{"formula": "the gas-phase ligand exchange SnCl2 + BH3 → SnHCl + BH2Cl", "xc": "ωB97X-D3(BJ)", "length of the new tin–hydrogen bond in the first reaction product [Å]": 1.77, "Mayer bond order of the first product's new tin–hydrogen bond": 0.96, "q_Sn (Hirshfeld, product 1) [e]": 0.39}
{"formula": "fluorinated β-Ga2O3 (010) surface with an F coverage of 11.6 nm⁻²", "case": "reaction Ga* + 3 F* + 2 pyridine(g) → Ga vacancy + GaF3(py)2(g) (py = pyridine) at a top Ga atom (originally bonded to 3 F and 2 O), 1.37 nm² cell", "xc": "HSE06-D3(BJ)//r2SCAN+rVV10", "remark": "not checked against measurements; the surface is metastable, as it has a lower form", "energy of the overall reaction per atom removed [eV]": 1.77}
{"formula": "aqueous-phase HF attack that cleaves the Sn–O bond of the Sn-silicate model cluster Sn(OH)3-OSi(OH)3", "case": "3 further explicit waters, etchant at 1 mol/L, a path on which the metal first binds the new group", "xc": "ωB97M-V/C-PCM//B3LYP-D4", "remark": "this method missed its lab check; the metal has fewer neighbors than in many solids, so may react far more easily than its film; the metal may hold too few waters; ωB97M-V's barriers on metals are below measured ones; forms with a further bridge, which can be much lower, were left out", "Gibbs free energy of activation ΔG‡ at 25 °C for the greatest climb from the reactants or any previously reached minimum (whether or not on the path) [kJ/mol]": 51.6, "log10 of the pseudo-first-order Eyring rate constant per bond in s⁻¹ at 25 °C and 1 mol/L etchant": 3.8}
{"formula": "an isolated pair of neutral Lu and Hf atoms", "case": "lowest electronic state found, head-on collision, by centre-of-mass energy", "xc": "scalar-relativistic r2SCAN", "remark": "not checked against measurements", "closest-approach distance at 300 eV [Å]": 0.967, "closest-approach distance at 1000 eV [Å]": 0.746, "closest-approach distance at 3000 eV [Å]": 0.569}
{"formula": "perovskite CaTiO3 with 4 La for Ca and 4 Ga for Ti in 8 formula units", "case": "one quasi-random cell, stress-free, space group P1, pseudocubic axes a ≤ b ≤ c", "xc": "r2SCAN+rVV10", "remark": "not checked against measurements; the perovskite cell's tilts and polarity may come from its cation order; includes local shifts around the defects", "average Ti polar off-centering along a [Å]": 0.008, "average polar displacement of Ti along b [Å]": 0.025, "average c-axis polar displacement of titanium atoms [Å]": 0.028}
{"formula": "InSb-I", "case": "fluorine at the antimony position", "xc": "DFT-HSE06", "remark": "an unsure finite-size correction; a charge may not be stable; spin-orbit coupling matters here, and is left out; this method missed its lab check", "ε(2+/0) − Ev [eV]": 0.22, "Ec − ε(2+/0) [eV]": 0.14}
{"formula": "α-Al2O3", "sg": "R-3c", "case": "chlorine–fluorine complex (Cl_O–F_O), charge 0, atom: Al with 2 O at 1.80 to 1.86 Å, 1 F at 1.88 Å and 1 Cl at 2.23 Å, 1.3 Å from the defect", "xc": "PBEsol ΔSCF on r2SCAN geometries", "remark": "such values missed their lab check, which had only other elements", "Al 2p core-level binding energy shift from the defect-free crystal [eV]": -0.81}
{"formula": "amorphous gallium zinc oxide with an atomic Ga:Zn ratio of 5:1", "case": "102 O atoms, defect-free, quenched sample 2", "xc": "DFT-r2SCAN", "remark": "not checked against measurements; a learned potential made the glass", "atom-to-atom spread (1σ) of the initial-state O 1s shift [eV]": 0.38, "most negative O 1s core-level binding-energy shift from the average (initial-state approximation) [eV]": -1.23, "max. initial-state O 1s BE shift (vs. the mean of these O atoms) [eV]": 0.72}
{"formula": "clean Cu(111) surface", "case": "O atom (in MoO2; bonded to Mo) of the adsorbed product of the step MoO2Cl* → MoO2* + Cl* (earlier: MoO2Cl2 dissociates at its bond to Cl), coverage 1.14 per nm²", "xc": "r2SCAN on r2SCAN+rVV10 geometries", "remark": "the product may have lower forms", "Q_Bader of O (ground state) [e]": -0.83, "final-state Bader charge of O, including the core-hole charge [e]": -0.60, "number of electrons gained by the adsorbate on core-hole formation from Bader analysis, which overestimates the charge transfer": 0.93}
{"formula": "fourth transition state in the aqueous cleavage of the Si-N bond of SiF3-N(SiH3)2 (a cluster model of silicon nitride) by water (helped by F⁻)", "case": "3 further explicit waters, etchant at 1 mol/L, associative path; at this point: Si-F breaks and H transfer", "xc": "B3LYP-D4/C-PCM", "length of the Si–N bond to the leaving group [Å]": 1.791, "modulus of the imaginary frequency ωi [cm^-1]": 230}
{"formula": "diamond cubic Si", "case": "interstitial calcium, in its lowest form at each charge", "xc": "DFT-r2SCAN", "elastic dipole P at charge +2, Fermi level at the valence band maximum, with Pij = P δij (positive for expansion of the host) [eV]": 14.9}
{"formula": "Si0.5Ge0.5(100)-(2×1), with one H on each dimer atom", "case": "etch step (*Si)Si(OH)3 + H2O(g) + H2O(g) → *SiH + H2O(g) + Si(OH)4(g) (H2O breaking the last Si-Si back bond, with a second H2O as the proton's relay; once the site has reacted with 2 H2O), at the Si that starts bonded to O at 1.63, O at 1.64, O at 1.65 and Si at 2.36 Å, whose 2.36 Å bond breaks, 1.22 nm² cell", "xc": "HSE06-D3(BJ)//r2SCAN+rVV10", "remark": "its k-points omit Γ, so the gap may be too wide; may include the relief of strain in an etched pit; one random arrangement of the alloy", "calculated band gap Eg of the thin slab after reaction (surface states included, any gas-phase product removed) [eV]": 2.23, "E_HOMO of the reacted slab (E_vac = 0, any gas product removed) [eV]": -5.29, "E_LUMO of the reacted slab (E_vac = 0, any gas product removed) [eV]": -3.06}
{"formula": "PtAl", "sg": "P213", "case": "free-standing 1.72 nm thick (110) film, 30 atomic layers, both faces Al-terminated and cut 0.65 Å above the next Al/Pt layer, 300 K, current along [1-10]", "xc": "PBEsol on rescaled r2SCAN geometries", "remark": "not checked against measurements", "width-normalized ballistic conductance at ΔEF = -0.2 eV [G₀/nm]": 7.20, "width-normalized ballistic conductance at ΔEF = -0.1 eV [G₀/nm]": 7.75, "width-normalized ballistic conductance at ΔEF = +0.1 eV [G₀/nm]": 8.13, "width-normalized ballistic conductance at ΔEF = +0.2 eV [G₀/nm]": 7.34}
{"formula": "rutile TiO2", "sg": "P42/mnm", "case": "vacancy–vacancy complex (V_O–V_Ti), charge -1, spin 1/2, about C1 symmetry, nucleus: O with 2 Ti at 1.75 to 1.86 Å, 2.77 Å from the atom with the most spin", "xc": "DD-PBE0 on HSE06 geometries", "remark": "this charge is never the stable one", "¹⁷O isotropic hyperfine coupling constant [MHz]": -4.34, "uniaxial hyperfine constant b of the oxygen-17 nucleus (A∥ = a + 2b) [MHz]": -4.32, "¹⁷O nuclear quadrupole coupling e²Qq/h [MHz]": -0.86, "net spin within the atom's Voronoi cell [electrons]": 0.027}
{"formula": "gaseous Ru(acac)2", "case": "name: bis(acetylacetonato)ruthenium", "xc": "PBE0-D3(BJ)//ωB97X-D3(BJ)", "remark": "not checked against measurements; an electronic state is unsure", "AIE [eV]": 6.27}
{"formula": "lone Cr adatom on Ti-terminated TiN(111) with nothing else adsorbed", "xc": "transition-state theory on r2SCAN+rVV10 with rev-vdW-DF2's prefactor", "remark": "this method missed its lab check on barriers; the program warned about an electronic state; the slab's magnetism may be an artefact; only a scale, as the barrier is under 3 kT", "jump rate per path along the easiest diffusion direction at 250 °C [s⁻¹]": 2.2e+11, "jump rate per path along the easiest diffusion direction at 400 °C [s⁻¹]": 3.6e+11}
{"formula": "amorphous In-Ga-Zn oxide (In:Ga:Zn = 1:1:4)", "case": "O atom (bonded to 1 Ga and 3 Zn; 2.84 Å from the defect) at an O vacancy (charge +2; the missing O was bonded to 1 In, 1 Ga and 2 Zn; nearest metals Ga at 2.0 Å, Zn at 2.1 Å, Zn at 2.6 Å, In at 2.7 Å and Zn at 3.2 Å)", "xc": "DFT-r2SCAN", "remark": "such values missed their lab check; a learned potential made the glass; includes a lasting rearrangement of the glass", "NQCC C_Q for ¹⁷O [MHz]": 3.56, "EFG asymmetry parameter η": 0.36}
{"formula": "amorphous InGaZnO4 (cooled at 270 K/ps)", "case": "Zn atom (bonded to 4 O at 1.93 to 1.97 Å), defect-free, quenched sample 1", "xc": "LAK on r2SCAN geometries", "remark": "such values missed their lab check; a learned potential made the glass", "⁶⁷Zn quadrupolar coupling constant C_Q [MHz]": 17.0}
{"formula": "the reaction CH2CHCH2* → CH2CCH2* + H* on Ni-terminated δ-Ni2Si(100) (axes b < a < c)", "xc": "rev-vdW-DF2", "remark": "this method missed its lab check", "Ea from the adsorbed reactant [eV]": 1.20}
{"formula": "isolated system of one neutral silicon atom and one neutral sulfur atom", "case": "lowest electronic state found, relative to the separate atoms", "xc": "scalar-relativistic MP2", "remark": "not checked against measurements", "interatomic potential at 0.45 Å [eV]": 807.7, "interatomic potential at 0.5 Å [eV]": 594.4, "interatomic potential at 0.6 Å [eV]": 339.5, "interatomic potential at 0.7 Å [eV]": 208.1, "interatomic potential at 0.8 Å [eV]": 134.7, "interatomic potential at 0.9 Å [eV]": 90.10}
{"formula": "sinoite (Si2ON2)", "case": "gallium at the silicon position", "xc": "DFT-r2SCAN", "shortest Ga–O bond length, q = 0 [Å]": 1.78, "off-centre displacement of the Ga atom at charge 0 [Å]": 0.16, "shortest Ga–O bond length, q = -1 [Å]": 1.81, "off-centre displacement of the Ga atom at charge -1 [Å]": 0.07, "shortest Ga–N bond length, q = -3 [Å]": 1.96, "off-centre displacement of the Ga atom at charge -3 [Å]": 0.47}
{"formula": "zinc and zirconium co-doped GaN, rocksalt phase, at 16.7% and 16.7% of the cation sites, respectively", "case": "stress-free, one quasi-random Ga32Zn8Zr8N48 cell", "xc": "r2SCAN+rVV10", "remark": "not checked against measurements", "unit-cell edge length a [Å]": 4.314}
{"formula": "Al(CH3)Cl* dissociation to Al(CH3)* + Cl* at the (211) surface of rhodium", "xc": "optB88-vdW//rev-vdW-DF2", "remark": "the same calculation in rev-vdW-DF2 missed its lab check", "Ea from the adsorbed reactant [eV]": 0.15}
{"formula": "the reaction H2O* + O* → 2 OH* on Al-terminated RuAl(100)", "xc": "optB88-vdW//rev-vdW-DF2", "remark": "the same calculation in rev-vdW-DF2 missed its lab check; no saddle, as the path falls straight to the products; the top lies below the separated reactants or products", "maximum energy along the proposed reaction path, relative to the separately adsorbed reactants [eV]": -0.01}
{"formula": "As on Ga's site near the interface of Al2O3 on As-terminated In0.5Ga0.5As(001)", "case": "8.4 Å into the In0.5Ga0.5As from interface 2, the lower As-terminated (001) face of In0.5Ga0.5As against Al2O3, at a site bonded to 4 As", "xc": "HISS", "remark": "one site in one model; the same calculation in HSE06 missed its lab check", "thermodynamic charge transition level ε(+2/+1) referenced to the In0.5Ga0.5As valence band maximum [eV]": 0.34, "thermodynamic charge transition level ε(+1/0) referenced to the In0.5Ga0.5As valence band maximum [eV]": 0.64}
{"formula": "aqueous-phase HCl attack cleaving the Nb–N linkage of the NbO(OH)2-NHNbO(OH)2 cluster representing an oxidized niobium nitride surface", "case": "3 further explicit waters, etchant at 1 mol/L, its parts already together, a path on which the metal first binds the new group", "xc": "ωB97M-V/C-PCM//B3LYP-D4", "remark": "this method missed its lab check; includes the metal's uptake of water; the metal may hold too few waters; forms with a further bridge, which can be much lower, were left out", "Gibbs energy change ΔG for forming the prereaction complex from the separated reactants at 25 °C [kJ/mol]": -98.2, "free energy of the Nb–Cl bond-forming transition state TS1 relative to the isolated reactants at 25 °C [kJ/mol]": -80.2, "Gibbs free energy of the intermediate (bond intact, new non-water ligand on the metal) relative to the separated reactants at 25 °C [kJ/mol]": -106.1, "relative free energy of the product complex (PC) at 25 °C, with the sum of the isolated reactants set to zero [kJ/mol]": -139.0}
{"formula": "dissociation of gaseous Fe(CO)2(NO)2⁻ into Fe(CO)2(NO)⁻ and NO", "xc": "ωB97M-V//ωB97X-D3(BJ)", "remark": "not checked against measurements; spin-contaminated; a ground state's spin is unsure", "ΔE of dissociation at 0 K [eV]": 1.55}
{"formula": "gaseous TiCl2Br2⁻", "case": "doublet, anion of: dibromodichlorotitanium", "xc": "ωB97X-D3(BJ)", "center-to-ligand Ti-Cl separation [Å]": 2.268, "center-to-ligand Ti-Br separation [Å]": 2.432, "Br–Ti–Br interatomic angle [degrees]": 110, "smallest ∠(Br–Ti–Cl) [degrees]": 106, "maximum Br-Ti-Cl angle [degrees]": 110, "Cl–Ti–Cl interatomic angle [degrees]": 114}
{"formula": "Br/Ag(100) with 0.8 Br atoms nm⁻² adsorbed on the originally clean surface", "case": "removal of one surface atom as Ag(g), 1.33 nm² cell", "xc": "r2SCAN+rVV10", "remark": "not checked against measurements; an upper bound", "removal energy at the easiest site found, with any ligands taken from the surface [eV]": 3.58}
{"formula": "wz-GaN:Mg,Hf with 8.33% Mg and 8.33% Hf as percentages of all cation sites", "case": "(0001) film at 0% biaxial strain, one quasi-random Ga40Mg4Hf4N48 cell", "xc": "DFT (LDA)", "remark": "not checked against measurements", "unit-cell edge length a [Å]": 3.203, "c-axis length [Å]": 5.153}
{"formula": "gaseous ScMe2(OH)", "case": "name: hydroxodimethylscandium", "xc": "CCSD(T)//ωB97X-D3(BJ)", "remark": "not checked against measurements", "ionization energy without geometry relaxation [eV]": 8.88, "AIE [eV]": 8.21, "vertical first electron affinity [eV]": 0.27, "AEA [eV]": 0.54, "VDE of the anion [eV]": 0.80}
{"formula": "wurtzite Al0.83Sc0.17N with 2.08% Lu on the cation sublattice", "case": "stress-free, one quasi-random Al39Sc8LuN48 cell", "xc": "DFT-PBEsol", "remark": "not checked against measurements", "unit-cell edge length a [Å]": 3.197, "c-axis length [Å]": 5.016}